| Compound | Symmetry | Case | Theory | Remark | Result |
|---|---|---|---|---|---|
| CdI2-type SiS2 | - | substitutional manganese impurity at the silicon site, 1 in every 9 substituted | MACE-MPA-0 (machine-learned potential) | doubtful: it includes the strain energy of another functional's geometry | substitution energy E_sub -0.12 eV |
| double perovskite Ba2CdTeO6 | - | neutral cadmium-on-barium antisite defect, vs. pure elements, 30 atoms/cell | HSE | doubtful: it includes the strain energy of another functional's geometry | defect formation energy 6.24 eV |
| Rb2PoBr6 | Fm-3m, No. 225 | - | r²SCAN | - | lattice parameter along the a axis 10.97 Å |
| BaPt4Al6 | P-6m2 | neutral Al-on-Pt antisite (9-fold site), 33-atom cell, from the pure elements | r²SCAN+SOC | doubtful: it includes the strain energy of another functional's geometry | defect formation energy 3.10 eV |